Simulation summary

thortveitite-type Mg2As2O7, phosphorus atom occupying an oxygen lattice site (PO) (site 2 of 3), dopant: P, 7.14% | HSE06@PBE | calculated energy gap between occupied and unoccupied states 1.243 eV | total spin moment per cell 1 Bohr magnetons | largest atomic spin magnetic moment 0.321 Bohr magnetons
PtPdSi2 [Pmn21], (100) surface, 7.1 Å film | PBEsol | work function 4.89 eV
2H-SnS2 [P-3m1], sheet, 1 layer | rev-vdW-DF2 | IP 6.92 eV [experiment: SnS2 (P-3m1): ionisation energy 6.54 eV]
RuCuBaAs2 [I-4m2, no. 119], neutral antisite ruthenium on the copper sublattice (RuCu), 25-atom simulation cell | r2SCAN | density of states within about 0.4 eV of the Fermi energy 0.644 states/eV per atom
(010)-oriented BiPbRh surface [Ima2, no. 46], 6.7 Å slab | revPBE | density of states within about 0.2 eV of the Fermi energy 0.416 states/eV per atom
Ge2SSe [Pmc21, no. 26], 2D sheet, layer count 1 | HSE06@PBE | electron affinity 3.08 eV
Sn3SSe2 [P-3m1], (10-10) surface, 14.4 Å film | LAK (remark: doubtful: it includes the strain energy of another functional's geometry) | surface formation energy -0.07 J/m^2
(110)-oriented Zn2CdMgO4 surface [Amm2, no. 38], 7.7 Å slab | PBE | calculated band gap 0.66 eV
Si2GeN4 [P21/m], C substituting for N (site 3 of 4), 1 in 16 | HSE06@PBE | calculated widest band gap in the vicinity of the Fermi level 2.593 eV | calculated energy gap between occupied and unoccupied states 1.976 eV | total spin moment per cell 1 Bohr magnetons | largest atomic spin magnetic moment 0.238 Bohr magnetons
Mo3WS8 [Pmm2, no. 25], neutral vacant sulfur site (VS) (site 4 of 4), 24-atom host supercell, chemical potentials taken from the elemental phases | PBE (remark: doubtful: it includes the strain energy of another functional's geometry) | E_f 2.69 eV
rutile TiO2, neutral vacant oxygen site (VO), supercell of 24 atoms, under oxygen-rich conditions | PBEsol | E_f 4.88 eV
Ga5AlPAs2Sb3 [Pm, no. 6] | PET-OMat-S (machine-learned potential) | volume 26.3 Å^3/atom
Si3C2Ge [I-4m2] | LDA | density of states within about 0.4 eV of the Fermi energy 0.192 states/eV per atom
Hf2Ge [I4/mcm, no. 140], neutral germanium self-interstitial (Ge_i), 24-atom simulation cell | r2SCAN | density of states within about 0.4 eV of the Fermi energy 0.421 states/eV per atom
(110)-oriented TiHfO4 surface [Pmc21, no. 26], 3.6 Å slab | PBE | electron affinity 3.60 eV
TiZrHfN3 [Imm2, no. 44] | SevenNet-0 (machine-learned potential) | lowest optical phonon frequency at Γ (imaginary shown as negative) 117.3 cm-1
(110)-oriented PtYSb surface [F-43m, no. 216], 11.5 Å slab | r2SCAN | surface formation energy 1.24 J/m^2
(11-20)-oriented Al2GaInP4 surface [P3m1, no. 156], 3.9 Å slab | PBEsol | electron affinity 3.84 eV
NaK3TeSO8 [P3m1, no. 156] | MACE-MPA-0 (machine-learned potential) | E_form -1.76 eV per atom
CuMgClBr3 [Cm, no. 8], 2D sheet, layer count 1 | PBE+D3(BJ) (remark: doubtful) | electron affinity 6.45 eV
AlGa3In2N6 [Pm, no. 6] | PBE | calculated band gap 0.56 eV
Al4P3As [Cm], neutral As-on-Al antisite (site 1 of 4), 48-atom cell | AM05 | calculated widest band gap in the vicinity of the Fermi level 0.655 eV | calculated energy gap between occupied and unoccupied states 0.391 eV
(11-20)-oriented Ni2Y2SiTe surface [R3m, no. 160], 8.6 Å slab | PBE (remark: doubtful: it includes the strain energy of another functional's geometry) | surface formation energy 1.20 J/m^2
AlInS3 [R3c, no. 161] | HSEsol | calculated band gap 2.62 eV
Cd6S3Te2Se [P31m, no. 157], arsenic atom occupying a sulfur lattice site (AsS), site fraction 1/9 | PBE | length of lattice vector a 7.572 angstrom | c-axis length 7.247 angstrom | mean distance between the dopant and its 4 nearest neighbours 2.607 angstrom | relative change in volume per atom 0.450 %
Li3Mn2La [P6/mmm, no. 191], lutetium atom occupying a lanthanum lattice site (LuLa), site fraction 1/6 | PBEsol | length of lattice vector a 5.155 angstrom | c-axis length 4.838 angstrom | mean distance between the dopant and its 6 nearest neighbours 2.922 angstrom | relative change in volume per atom -1.546 %
2H-MoS2 [P63/mmc, no. 194], iron atom occupying a molybdenum lattice site (FeMo), site fraction 1/8 | PBEsol (remark: doubtful: it includes the strain energy of another functional's geometry) | substitutional energy 2.92 eV
RbAuSe [Cmcm], under +1.5% of biaxial strain in the (001) plane | HSE06 | calculated widest band gap in the vicinity of the Fermi level 2.663 eV | calculated energy gap between occupied and unoccupied states 2.663 eV
NiCu5 [P2/m], (001) surface, 12.5 Å film | PBE | calculated band gap 0.00 eV
MoNb2TiSi8 [C222, no. 21], neutral vacant silicon site (VSi) (next to 1 Mo, 2 Nb, 9 Si and 2 Ti), 24-atom simulation cell | PBEsol | density of states within about 0.4 eV of the Fermi energy 0.380 states/eV per atom
(11-20)-oriented anti-CdCl2-type Cs2O surface, 10.3 Å slab | optB88-vdW | IP 2.53 eV
Zn3CdMgS5 [R3m, no. 160] | PBEsol (remark: without LO-TO splitting) | maximum zone-center phonon frequency (no LO-TO splitting) 390 cm-1